Calculated properties

A (114) slab of HMo3V2 (I-4m2) was studied in r²SCAN, where its work function φ equals 3.82 eV. Within r²SCAN, Al3Ga3Zn (R3) is found to have a mass density of 5.16 g/cm3, a ΔE vs. competing phases of 93 meV atom⁻¹, a cohesive energy per atom of 2.87 eV atom⁻¹ and a Fermi-level density of states of 0.34 per eV per atom.